Computed values

* Be4La2YScO10 (space group P1): PBEsol average volume per atom 10.7 Å³ per atom
* Ta2N (space group I41/amd, No. 141): PET-OMAD-S (machine-learned potential) average volume per atom 13.1 Å³ per atom